Computed values

1. non-crystalline InGaZnO4, Ga atom (bonded to 4 O; 2.81 Å from the defect) at an O vacancy holding one H (charge -1; as H on metal; the missing O was bonded to 2 In and 1 Zn; nearest metals In at 2.0 Å, In at 2.1 Å, Zn at 2.4 Å, Ga at 2.8 Å and Ga at 2.9 Å): r2SCAN (remark: such values missed their lab check; a learned potential made the glass; metals trap two of the electrons, and in HSE06 such forms are almost never as stable as charge +1) quadrupole coupling C_Q of ⁷¹Ga -18.9 MHz, field-gradient asymmetry η 0.60
2. amorphous In-Ga-Zn oxide (In:Ga:Zn = 2:1:1), Ga atom (bonded to 4 O; to 5 O without the defect; 2.47 Å from the defect) at interstitial H (charge +1; as a hydroxyl; nearest metals Zn at 2.4 Å, Ga at 2.5 Å, In at 2.7 Å, Zn at 2.8 Å and Ga at 3.1 Å): r2SCAN (remark: such values missed their lab check; a learned potential made the glass; the sign means little, as η is near 1) quadrupole coupling C_Q of ⁷¹Ga 18.0 MHz, field-gradient asymmetry η 0.95
3. amorphous oxide of Ga and Zn in the atomic ratio 1:5, Ga atom (with a share of the trapped electrons; neighbours O at 1.84, 1.86 and 1.91 Å; nearest metal Ga at 2.59 Å; 1.44 Å from the defect) at an O vacancy (charge 0; the missing O was bonded to 2 Ga and 1 Zn; nearest metals Ga at 1.4 Å, Ga at 1.6 Å, Zn at 1.7 Å, Zn at 3.3 Å and Zn at 3.4 Å): LAK on r²SCAN geometries (remark: such values missed their lab check; a learned potential made the glass) quadrupole coupling C_Q of ⁷¹Ga 16.3 MHz, field-gradient asymmetry η 0.43
4. non-crystalline Ga2O3, Ga atom (bonded to 4 O; 3.93 Å from the defect) at an O vacancy (charge 0; the missing O was bonded to 2 Ga; nearest metals Ga at 1.3 Å, Ga at 1.6 Å, Ga at 3.0 Å, Ga at 3.5 Å and Ga at 3.7 Å): r2SCAN (remark: such values missed their lab check; a learned potential made the glass; includes a lasting rearrangement of the glass) quadrupole coupling C_Q of ⁷¹Ga -19.3 MHz, field-gradient asymmetry η 0.40
5. amorphous phase of In-Ga-Zn-O with 5:1:3 cation stoichiometry, Ga atom (bonded to 5 O; 2.60 Å from the defect) at an O vacancy (charge 0; the missing O was bonded to 3 In and 1 Ga; nearest metals In at 2.0 Å, In at 2.1 Å, In at 2.3 Å, Ga at 2.6 Å and In at 3.5 Å): r2SCAN (remark: such values missed their lab check; a learned potential made the glass; it may ionize in a larger cell) quadrupole coupling C_Q of ⁷¹Ga 24.1 MHz, field-gradient asymmetry η 0.71
6. amorphous phase of In-Ga-Zn-O with 2:1:3 cation stoichiometry, Ga atom (bonded to 4 O; 2.38 Å from the defect) at interstitial H (charge +1; as a hydroxyl; nearest metals Ga at 2.4 Å, In at 2.6 Å, In at 2.7 Å, In at 2.8 Å and In at 3.1 Å): r2SCAN (remark: such values missed their lab check; a learned potential made the glass) quadrupole coupling C_Q of ⁷¹Ga 12.2 MHz, field-gradient asymmetry η 0.29
7. amorphous oxide of In and Ga in the atomic ratio 2:1, Ga atom (bonded to 5 O; 2.84 Å from the defect) at interstitial H (charge -1; as a hydroxyl; nearest metals In at 2.4 Å, In at 2.5 Å, In at 2.6 Å, Ga at 2.8 Å and In at 3.1 Å): HSE06 on r²SCAN geometries (remark: such values missed their lab check; a learned potential made the glass; the structure isn't a minimum in HSE06; it may ionize in a larger cell; metals trap two of the electrons, and in HSE06 such forms are almost never as stable as charge +1) quadrupole coupling C_Q of ⁷¹Ga 8.3 MHz
8. amorphous Ga-Zn oxide (Ga:Zn = 2:1), Ga atom (bonded to 4 O at 1.83 to 1.91 Å) (the higher in coupling of 2 such), defect-free, quenched sample 2: LAK on r²SCAN geometries (remark: such values missed their lab check; a learned potential made the glass) quadrupole coupling C_Q of ⁷¹Ga -14.5 MHz
9. amorphous In-Ga-Zn oxide (In:Ga:Zn = 1:1:2), Ga atom (bonded to 5 O; 3.19 Å from the defect) at an O vacancy holding two H (charge +2; as one H on metal and a hydroxyl; the missing O was bonded to 2 In and 2 Zn; nearest metals Zn at 1.8 Å, In at 2.1 Å, In at 2.4 Å, Zn at 3.0 Å and Ga at 3.4 Å): HSE06 on r²SCAN geometries (remark: such values missed their lab check; a learned potential made the glass; the sign means little, as η is near 1) quadrupole coupling C_Q of ⁷¹Ga 18.0 MHz
10. amorphous phase of In-Ga-Zn-O with 1:2:1 cation stoichiometry, Ga atom (bonded to 4 O; 2.66 Å from the defect) at interstitial H (charge -1; as H on metal; nearest metals Ga at 1.6 Å, Ga at 2.4 Å, Ga at 2.7 Å, Ga at 2.8 Å and Zn at 3.4 Å): LAK on r²SCAN geometries (remark: such values missed their lab check; a learned potential made the glass; usually not the lowest form at this charge) quadrupole coupling C_Q of ⁷¹Ga 12.9 MHz
11. amorphous In-Ga-Zn oxide (In:Ga:Zn = 2:2:1), Ga atom (bonded to 4 O at 1.81 to 1.92 Å), defect-free, quenched sample 2: r²SCAN with semicore states (remark: such values missed their lab check; a learned potential made the glass) quadrupole coupling C_Q of ⁷¹Ga 16.6 MHz
12. amorphous phase of In-Ga-Zn-O with 2:3:1 cation stoichiometry, Ga atom (bonded to 5 O; 2.66 Å from the defect) at interstitial H (charge +1; as a hydroxyl; nearest metals Ga at 2.4 Å, Ga at 2.7 Å, In at 2.7 Å, Zn at 2.8 Å and Ga at 2.9 Å): r2SCAN (remark: such values missed their lab check; a learned potential made the glass) quadrupole coupling C_Q of ⁷¹Ga -22.6 MHz, field-gradient asymmetry η 0.08
13. amorphous phase of In-Ga-Zn-O with 1:1:4 cation stoichiometry, Ga atom (bonded to 5 O at 1.87 to 2.09 Å), melt-quench model no. 1, without defects: r2SCAN (remark: such values missed their lab check; a learned potential made the glass) quadrupole coupling C_Q of ⁷¹Ga 21.6 MHz, field-gradient asymmetry η 0.68
14. amorphous oxide of In and Ga in the atomic ratio 3:1, Ga atom (with a share of the trapped electrons; neighbours O at 1.86, 1.89 and 1.90 Å; nearest metal In at 2.59 Å; 2.46 Å from the defect) at interstitial H (charge -1; as a hydroxyl; nearest metals Ga at 2.5 Å, In at 2.6 Å, In at 2.9 Å, Ga at 3.0 Å and In at 3.1 Å): LAK on r²SCAN geometries (remark: such values missed their lab check; a learned potential made the glass; metals trap two of the electrons, and in HSE06 such forms are almost never as stable as charge +1) quadrupole coupling C_Q of ⁷¹Ga -15.4 MHz, field-gradient asymmetry η 0.61
15. amorphous oxide of Ga and Zn in the atomic ratio 1:1, Ga atom (bonded to 4 O; 3.94 Å from the defect) at interstitial H (charge -1; as H on metal; nearest metals Zn at 1.7 Å, Zn at 1.9 Å, Ga at 2.4 Å, Ga at 3.2 Å and Zn at 3.3 Å): LAK on r²SCAN geometries (remark: such values missed their lab check; a learned potential made the glass; usually not the lowest form at this charge) quadrupole coupling C_Q of ⁷¹Ga -20.3 MHz
16. amorphous oxide of In and Ga in the atomic ratio 1:2, Ga atom (bonded to 5 O; to 6 O without the defect; 2.46 Å from the defect) at an O vacancy (charge +2; the missing O was bonded to 2 In and 2 Ga; nearest metals In at 2.1 Å, Ga at 2.4 Å, Ga at 2.5 Å, In at 2.5 Å and Ga at 3.6 Å): HSE06 on r²SCAN geometries (remark: such values missed their lab check; a learned potential made the glass) quadrupole coupling C_Q of ⁷¹Ga 24.1 MHz
17. amorphous oxide of Ga and Zn in the atomic ratio 1:2, Ga atom (with a share of the trapped electrons; neighbours O at 1.90, 1.92 and 1.94 Å; nearest metal Ga at 2.55 Å; 2.93 Å from the defect) at interstitial H (charge -1; as a hydroxyl; nearest metals Zn at 2.5 Å, Zn at 2.7 Å, Zn at 2.8 Å, Ga at 2.9 Å and Ga at 3.0 Å): r2SCAN (remark: such values missed their lab check; a learned potential made the glass; it may ionize in a larger cell; metals trap two of the electrons, and in HSE06 such forms are almost never as stable as charge +1) quadrupole coupling C_Q of ⁷¹Ga -15.7 MHz, field-gradient asymmetry η 0.53
18. amorphous phase of In-Ga-Zn-O with 2:1:2 cation stoichiometry, Ga atom (neighbours O at 1.85, 1.86 and 1.87 Å; H at 1.67 Å; nearest metal Zn at 3.08 Å; 1.67 Å from the defect) at an O vacancy holding one H (charge -1; as H on metal; the missing O was bonded to 2 Ga and 1 Zn; nearest metals Zn at 1.7 Å, Ga at 1.8 Å, Ga at 2.6 Å, Zn at 2.9 Å and In at 3.2 Å): LAK on r²SCAN geometries (remark: such values missed their lab check; a learned potential made the glass; it may ionize in a larger cell; metals trap two of the electrons, and in HSE06 such forms are almost never as stable as charge +1; includes a lasting rearrangement of the glass) quadrupole coupling C_Q of ⁷¹Ga 26.0 MHz, field-gradient asymmetry η 0.57
19. amorphous phase of In-Ga-Zn-O with 1:4:1 cation stoichiometry, Ga atom (bonded to 4 O at 1.82 to 1.86 Å), melt-quench model no. 1, without defects: LAK on r²SCAN geometries (remark: such values missed their lab check; a learned potential made the glass) quadrupole coupling C_Q of ⁷¹Ga 9.1 MHz
20. amorphous phase of In-Ga-Zn-O with 1:3:2 cation stoichiometry, Ga atom (with a share of the trapped electrons; neighbours O at 1.85, 1.87 and 1.90 Å; nearest metal In at 2.57 Å; 3.33 Å from the defect) at interstitial H (charge -1; as a hydroxyl; nearest metals Ga at 2.4 Å, Ga at 2.5 Å, Zn at 2.6 Å, Zn at 2.7 Å and In at 2.8 Å): HSE06 on r²SCAN geometries (remark: such values missed their lab check; a learned potential made the glass; metals trap two of the electrons, and in HSE06 such forms are almost never as stable as charge +1) quadrupole coupling C_Q of ⁷¹Ga -16.5 MHz, field-gradient asymmetry η 0.27
21. amorphous phase of In-Ga-Zn-O with 4:2:3 cation stoichiometry, Ga atom (bonded to 5 O at 1.88 to 2.04 Å), melt-quench model no. 4, without defects: HSE06 on r²SCAN geometries (remark: such values missed their lab check; a learned potential made the glass) quadrupole coupling C_Q of ⁷¹Ga 9.8 MHz
22. amorphous oxide of In and Ga in the atomic ratio 1:5, Ga atom (bonded to 6 O; 2.97 Å from the defect) at interstitial H (charge -1; as a hydroxyl; nearest metals Ga at 2.5 Å, In at 2.6 Å, Ga at 2.7 Å, Ga at 3.0 Å and Ga at 3.1 Å): r2SCAN (remark: such values missed their lab check; a learned potential made the glass; metals trap two of the electrons, and in HSE06 such forms are almost never as stable as charge +1) quadrupole coupling C_Q of ⁷¹Ga -9.1 MHz, field-gradient asymmetry η 0.70
23. amorphous phase of In-Ga-Zn-O with 1:3:6 cation stoichiometry, Ga atom (bonded to 5 O; 3.49 Å from the defect) at interstitial H (charge -1; as H on metal; nearest metals Ga at 1.6 Å, Zn at 1.9 Å, Ga at 2.5 Å, Zn at 3.2 Å and Zn at 3.5 Å): r2SCAN (remark: such values missed their lab check; a learned potential made the glass; usually not the lowest form at this charge; the sign means little, as η is near 1) quadrupole coupling C_Q of ⁷¹Ga -12.6 MHz, field-gradient asymmetry η 0.94
24. amorphous In-Ga-Zn oxide (In:Ga:Zn = 3:1:1), Ga atom (bonded to 5 O; to 4 O without the defect; 2.46 Å from the defect) at an O vacancy holding two H (charge +2; as one H on metal and a hydroxyl; the missing O was bonded to 1 In and 3 Zn; nearest metals In at 2.0 Å, Zn at 2.1 Å, Zn at 2.3 Å, Zn at 2.8 Å and Zn at 3.1 Å): r2SCAN (remark: such values missed their lab check; a learned potential made the glass) quadrupole coupling C_Q of ⁷¹Ga -14.2 MHz, field-gradient asymmetry η 0.39